## Al7 Ga1 N8 [Cm], Au interstitial defect, an ordered alloy
G0W0 from r2SCAN + r2SCAN relaxation energies results
remark: a lower state may be missing; not converged with the cell's size; spin-orbit coupling matters here, and is left out; less sure for a partly filled d or f shell; a charge may not be stable; the host's gap may be too narrow; not checked against measurements
transition level ε(0/+) measured from the VBM: 4.65 eV
transition level ε(−/0) measured from the VBM: 4.56 eV

## an extra Ba atom in amorphous Si2N2O, mean over cells' lowest sites
HSE06 on r2SCAN geometries results
remark: not checked against measurements; a learned potential made the glass; the guest binds to a flaw of the glass in some cells; a charge between them is left out, as it didn't stay on the guest
transition level ε(0/2+) measured from the VBM: 2.37 eV

## zircon-type hafnium silicate, C substitutional on Hf
HSE06 hybrid DFT results
remark: the carriers may be the host's own; a charge may not be stable; the host's gap may be too narrow
transition level ε(2+/4+) measured from the VBM: 0.49 eV
transition level ε(2+/4+) measured down from the CBM: 6.75 eV

## 4H-silicon carbide, O substitutional on C next to a S substitutional on C, in its lowest form at each charge
DD-r2SCAN results
remark: its two charges lie on unlike sites or axes; not checked against measurements
transition level ε(0/+) measured from the VBM: 3.07 eV
rate of change with pressure of E_T − E_V for the (+1/0) level: 20 meV/GPa
pressure coefficient of the energy separation from the (+1/0) level up to the CBM: -17 meV/GPa